{"formula": "PON", "sg": "Cc", "xc": "r²SCAN", "distance to the next valence band [eV]": 0.07}
{"formula": "CeGe₂O₆", "sg": "C2/c", "xc": "r²SCAN", "distance to the next valence band [eV]": 0.02}
{"formula": "Cs2NaPCl6", "sg": "Fm-3m", "xc": "r²SCAN+rVV10", "distance to the next valence band [eV]": 1.03}
{"formula": "Cs3Ce2AgSe6", "sg": "C2/m", "xc": "r²SCAN+rVV10", "distance to the next valence band [eV]": 0.06}
{"formula": "ordered Ba₀.₅Ca₀.₅As", "sg": "P-6m2", "xc": "r²SCAN+rVV10", "distance to the next valence band [eV]": 0.00}
{"formula": "Cu₂ThP₂", "sg": "P-3m1", "xc": "r²SCAN", "distance to the next valence band [eV]": 0.00}
{"formula": "Sr2ZnBiAs", "sg": "P21/m", "xc": "r²SCAN+rVV10", "distance to the next valence band [eV]": 0.54}
{"formula": "RhCuTl₂Br₆", "sg": "Fm-3m", "xc": "r²SCAN+rVV10", "distance to the next valence band [eV]": 0.00}
{"formula": "BaRbAs₃", "sg": "C2/m", "xc": "r²SCAN+rVV10", "distance to the next valence band [eV]": 0.80}
{"formula": "In₂Ag₂SiSe₆", "sg": "Cc", "xc": "r²SCAN+rVV10", "distance to the next valence band [eV]": 0.08}
{"formula": "YLaNa₂F₈", "sg": "I-4m2", "xc": "r²SCAN", "distance to the next valence band [eV]": 0.10}
{"formula": "RbAgMgS2", "sg": "Cmme", "xc": "r²SCAN+rVV10", "distance to the next valence band [eV]": 0.68}
{"formula": "HfNa₂GeSe₄", "sg": "P2/m", "xc": "r²SCAN", "distance to the next valence band [eV]": 0.94}
{"formula": "NH₄SbF₆", "sg": "C2/c", "xc": "r²SCAN+rVV10", "distance to the next valence band [eV]": 0.00}
{"formula": "InPb₂KBr₆", "sg": "R3", "xc": "r²SCAN+rVV10", "distance to the next valence band [eV]": 0.44}
{"formula": "Y₂ErHoN₄", "sg": "P2/m", "xc": "r²SCAN", "distance to the next valence band [eV]": 0.00}